Within r²SCAN+rVV10, atomic N adsorbed on 4H-SiC(000-1), with one H on each top C atom (coverage 1.02 per nm²) (remark: a bond of the surface opens) is found to have a shortest N(adsorbate)-Si(surface) bond length of 1.74 Å and a shortest N(adsorbate)-C(surface) bond length of 1.39 Å.
N2H4 adsorbed on α-cristobalite SiO2(101) with 4.9 F per nm² (coverage 0.61 per nm², intact) was studied in r²SCAN+rVV10, where its shortest N(adsorbate)-Si(surface) bond length equals 2.12 Å, its largest Δr(N–H) upon adsorption equals 0.006 Å and its largest change in N-N bond length on adsorption equals 0.002 Å.
NH₂ adsorbed on the Ru/Si-terminated (110) facet of RuSi with CsCl-type structure at an Si precoverage of 14.4 per nm² (periodic surface cell of 0.97 square nanometres) was studied in rev-vdW-DF2 (remark: the surface itself rearranges), where its shortest adsorbate-to-substrate N–Si bond distance equals 1.73 Å and its d(N–H) in the adsorbate equals 1.02 Å.
Within rev-vdW-DF2, SiN(CH₃)₂ adsorbed on the (010) surface of NiSi with mixed Ni/Si termination (lattice parameters b < a < c) is found to have a shortest adsorbate-to-substrate N–Si bond distance of 1.92 Å, a shortest adsorbate-to-substrate Si–Ni bond distance of 2.26 Å, a shortest adsorbate-surface Si-Si bond length of 2.36 Å, a largest C-N bond length inside the adsorbate of 1.49 Å and a d(N–Si) in the adsorbate of 1.99 Å.